1. oxygen vacancy in amorphous In–Al–Zn–O (In:Al:Zn = 3:1:2): HSE (remark: a learned potential made the glass; probably too shallow; leaves out levels buried in the valence band; some of its traps are shallow in r2SCAN, and may ionise in a larger cell) site-to-site spread (SD) of the occupied defect Kohn-Sham eigenvalue, charge state 0 0.51 eV